Calculated properties

## SrPt2GaAl in I-4m2
MACE-MPA-0 (machine-learned potential) results
polycrystalline shear modulus in the Voigt-Reuss-Hill approximation: 26.28 GPa
isotropic Young's modulus in the Voigt–Reuss–Hill (VRH) scheme: 71.15 GPa
elastic modulus C11: 109.5 GPa
elastic modulus C12: 53.67 GPa
elastic modulus C13: 73.42 GPa
elastic modulus C33: 116.8 GPa

## Mn4CN in Fdd2
PET-OMat-S (machine-learned potential) results
polycrystalline shear modulus in the Voigt-Reuss-Hill approximation: 92.09 GPa
isotropic Young's modulus in the Voigt–Reuss–Hill (VRH) scheme: 225.7 GPa
highest Gamma-point phonon wavenumber of the calculated cell: 673.8 1/cm
mixing energy relative to Mn2N and Mn2C in the Pnnm structure: 1.138 meV/atom
Poisson's ratio (Hill): 0.226
polycrystalline longitudinal sound velocity: 6.112 km s⁻¹